Sr3BiAs (Pmmn) / r²SCAN+rVV10 (remark: without LO-TO splitting) / maximum zone-center phonon frequency (no LO-TO splitting): 166 1/cm
Pb2(BO3)Br (P321) / DFT (r2SCAN) (remark: without LO-TO splitting) / maximum zone-center phonon frequency (no LO-TO splitting): 1216 1/cm
BaLaAgTeS2 (Cmcm) / r²SCAN+rVV10 (remark: without LO-TO splitting) / maximum zone-center phonon frequency (no LO-TO splitting): 248 1/cm
Mo2C (P-3m1) / DFT (r2SCAN) (remark: without LO-TO splitting) / maximum zone-center phonon frequency (no LO-TO splitting): 600 1/cm
ScVO2(SeO3)2 (P21/c) / DFT (r2SCAN) (remark: without LO-TO splitting) / maximum zone-center phonon frequency (no LO-TO splitting): 964 1/cm
K2NaFeO3 (Cmme) / r²SCAN+U (remark: without LO-TO splitting) / maximum zone-center phonon frequency (no LO-TO splitting): 727 1/cm
double perovskite NiMnIn2O6 / r²SCAN+U (remark: without LO-TO splitting) / maximum zone-center phonon frequency (no LO-TO splitting): 643 1/cm
ordered In0.5Al0.5Se (I4/mcm) / r²SCAN+rVV10 (remark: without LO-TO splitting) / maximum zone-center phonon frequency (no LO-TO splitting): 440 1/cm
CaLaO2(O2) (Cm) / DFT (r2SCAN) (remark: without LO-TO splitting) / maximum zone-center phonon frequency (no LO-TO splitting): 1137 1/cm
Rb2V3O8 (P4bm) / r²SCAN+U (remark: without LO-TO splitting) / maximum zone-center phonon frequency (no LO-TO splitting): 1012 1/cm
CaMo2O7 (P21) / DFT (r2SCAN) (remark: without LO-TO splitting) / maximum zone-center phonon frequency (no LO-TO splitting): 1006 1/cm
C5H4O4 (Cmcm) / r²SCAN+rVV10 (remark: without LO-TO splitting) / maximum zone-center phonon frequency (no LO-TO splitting): 3240 1/cm
CsCl-type ScPd / DFT (r2SCAN) (remark: without LO-TO splitting) / maximum zone-center phonon frequency (no LO-TO splitting): 161 1/cm
PtN2Se2 (C2/m) / r²SCAN+rVV10 (remark: without LO-TO splitting) / maximum zone-center phonon frequency (no LO-TO splitting): 2396 1/cm
Sr5Al2F16 (Ccce) / DFT (r2SCAN) (remark: has imaginary modes; without LO-TO splitting) / maximum zone-center phonon frequency (no LO-TO splitting): 674 1/cm
Ba(SCN)Cl·H2O (Pnma) / r²SCAN+rVV10 (remark: without LO-TO splitting) / maximum zone-center phonon frequency (no LO-TO splitting): 3640 1/cm